At the harmonic transition-state theory on RPBE//rev-vdW-DF2 level, the reaction of adsorbed cyclo[C(CHCH)CHCHCHCH] with adsorbed O to adsorbed cyclo[C(CHCH)CCHCHCH] and OH on Ir(211) shows a log10 of the forward rate constant in s⁻¹ (200 °C, per site at unit coverages) of -7.3, a log10 of the forward rate constant in s⁻¹ (300 °C, per site at unit coverages) of -3.7, a log10 of the forward rate constant in s⁻¹ (400 °C, per site at unit coverages) of -1.2 and a log10 of the backward rate constant in s⁻¹ (300 °C, per site at unit coverages) of -0.5.

According to harmonic transition-state theory on rev-vdW-DF2, the reaction Al(acac)Cl* → Al(acac)* + Cl* on Al-terminated RuAl(100) (acac: acetylacetonate) (remark: this method missed its lab check on barriers; the saddle has no imaginary mode on a rigid slab) has a log10 of the forward rate constant in s⁻¹ (200 °C) of 5.2, a log10 of the forward rate constant in s⁻¹ (300 °C) of 6.5, a log10 of the forward rate constant in s⁻¹ (400 °C) of 7.5 and a log10 of the backward rate constant in s⁻¹ (300 °C, per site at unit coverages) of 10.3.

According to harmonic transition-state theory on rev-vdW-DF2, the reaction Ru(C2H5)Cp(CO)2* → Ru(cyclo[CCHCHCHCH])(C2H5)(CO)2* + H* on Ru(0001) precovered with 5.0 O per nm² (simulation cell of 1.59 nm² in the surface plane) (remark: this method missed its lab check on clean surfaces' barriers; may be too fast, as any rise to the separated fragments isn't counted) has a log10 of the forward rate constant in s⁻¹ (200 °C) of 9.2, a log10 of the forward rate constant in s⁻¹ (300 °C) of 9.7, a log10 of the forward rate constant in s⁻¹ (400 °C) of 10.1 and a log10 of the reaction probability per collision from the gas (300 °C, if the layer doesn't block it) of 0.0.

According to harmonic transition-state theory on RPBE//rev-vdW-DF2, the reaction SiCl4* → SiCl3* + Cl* on Co/Si-terminated CoSi2(110) (remark: the saddle is mainly another motion than the bond's breaking; the reactant is unbound in this method, so this means little) has a log10 of the forward rate constant in s⁻¹ (200 °C) of 3.6, a log10 of the forward rate constant in s⁻¹ (300 °C) of 5.0 and a log10 of the forward rate constant in s⁻¹ (400 °C) of 6.1.

At the harmonic transition-state theory on RPBE//rev-vdW-DF2 level, the reaction SiH* → H* + Si* on Mo(110) shows a log10 of the forward rate constant in s⁻¹ (200 °C) of 9.2, a log10 of the forward rate constant in s⁻¹ (300 °C) of 9.9, a log10 of the forward rate constant in s⁻¹ (400 °C) of 10.4 and a log10 of the backward rate constant in s⁻¹ (300 °C, per site at unit coverages) of 7.6.

According to harmonic transition-state theory on rev-vdW-DF2, Al(CH3CH(CH2)CH3)2I* → Al(CH3CH(CH2)CH3)2* + I* on the Al-terminated γ-TiAl(110) surface (remark: this method missed its lab check on barriers; only an estimate, as no saddle converged) has a log10 of the forward rate constant in s⁻¹ (200 °C) of 12.1, a log10 of the forward rate constant in s⁻¹ (300 °C) of 12.2, a log10 of the forward rate constant in s⁻¹ (400 °C) of 12.3, a log10 of the backward rate constant in s⁻¹ (300 °C, per site at unit coverages) of 11.1 and a log10 of the reaction probability per collision from the gas (300 °C) of 0.0.

At the harmonic transition-state theory on r²SCAN+rVV10//rev-vdW-DF2 level, CCC* → C2* + C* on Ni/Si-terminated NiSi(111) (remark: the same calculation in rev-vdW-DF2 missed its lab check on barriers; a much lower path may exist) shows a log10 of the forward rate constant in s⁻¹ (200 °C) of -9.8, a log10 of the forward rate constant in s⁻¹ (300 °C) of -5.7 and a log10 of the forward rate constant in s⁻¹ (400 °C) of -2.8.

At the harmonic transition-state theory on optB88-vdW//rev-vdW-DF2 level, Rh(CH2CHCH2)3(a) → Rh(CH2CHCH2)2(a) + CH2CHCH2(a) on Rh(111) precovered with 3.8 × 10¹⁴ NH/cm² (simulation cell of 1.57 nm² in the surface plane) (remark: the same calculation in rev-vdW-DF2 missed its lab check on clean surfaces' barriers; only an estimate, as no saddle converged; may be too fast, as any rise to the separated fragments isn't counted) shows a log10 of the forward rate constant in s⁻¹ (200 °C) of 7.9, a log10 of the forward rate constant in s⁻¹ (300 °C) of 8.8 and a log10 of the forward rate constant in s⁻¹ (400 °C) of 9.5.

According to harmonic transition-state theory on RPBE//rev-vdW-DF2, the dissociation of adsorbed RuCl2(CO) into adsorbed RuCl(CO) and adsorbed Cl on the Ru/Si-terminated (110) surface of CsCl-type RuSi (remark: the saddle has no imaginary mode on a rigid slab) has a log10 of the forward rate constant in s⁻¹ (200 °C) of 10.2, a log10 of the forward rate constant in s⁻¹ (300 °C) of 10.7, a log10 of the forward rate constant in s⁻¹ (400 °C) of 11.1 and a log10 of the backward rate constant in s⁻¹ (300 °C, per site at unit coverages) of 10.8.

According to harmonic transition-state theory on rev-vdW-DF2, SiCl3N(CH3)2(a) → SiCl2N(CH3)2(a) + Cl(a) on the Si-terminated (112) face of the tetragonal polymorph of MoSi2 (remark: this method missed its lab check on barriers; the saddle is mainly another motion than the bond's breaking) has a log10 of the forward rate constant in s⁻¹ (200 °C) of 5.5, a log10 of the forward rate constant in s⁻¹ (300 °C) of 6.7, a log10 of the forward rate constant in s⁻¹ (400 °C) of 7.5, a log10 of the backward rate constant in s⁻¹ (300 °C, per site at unit coverages) of -5.4 and a log10 of the reaction probability per collision from the gas (300 °C) of -3.9.

According to harmonic transition-state theory on optB88-vdW//rev-vdW-DF2, cyclo[CCCHCHCH]* + * → cyclo[CCCCHCH]* + H* on IrAl(110) (Al/Ir-terminated) (remark: the same calculation in rev-vdW-DF2 missed its lab check on barriers) has a log10 of the forward rate constant in s⁻¹ (200 °C) of -5.4, a log10 of the forward rate constant in s⁻¹ (300 °C) of -2.3, a log10 of the forward rate constant in s⁻¹ (400 °C) of -0.1 and a log10 of the backward rate constant in s⁻¹ (300 °C, per site at unit coverages) of 8.5.

According to harmonic transition-state theory on rev-vdW-DF2, the reaction chain-C6* → CCCC* + C2* on Al-terminated θ-CuAl2(001) (chain-C6: a chain of bare carbon atoms) (remark: this method missed its lab check on barriers; the surface itself rearranges) has a log10 of the forward rate constant in s⁻¹ (200 °C) of -2.7, a log10 of the forward rate constant in s⁻¹ (300 °C) of 0.0, a log10 of the forward rate constant in s⁻¹ (400 °C) of 1.9 and a log10 of the backward rate constant in s⁻¹ (300 °C, per site at unit coverages) of 2.8.